Computed values

C22H32Cl2Cu2N6O10 [No. 2] / r²SCAN+rVV10 / mean atomic volume: 8.7 Å3/atom
RbAgCu2Br4 [I222] / r²SCAN+rVV10 / mean atomic volume: 28.6 Å3/atom
Mg3PdPt [No. 63] / DFT (r2SCAN) / mean atomic volume: 16.7 Å3/atom
La2MgInN [No. 123] / DFT (r2SCAN) / mean atomic volume: 24.0 Å3/atom